First-principles data

formula; symmetry; functional; states at the Fermi level [per eV per atom]
HfNiPdPt; Pmmm, No. 47; r²SCAN; 0.11
Sc6Pb5; Ibam, No. 72; r²SCAN; 0.62
BaPd2Si; Pnma, No. 62; r²SCAN; 0.28
TiNbMn; Imma, No. 74; r²SCAN; 0.61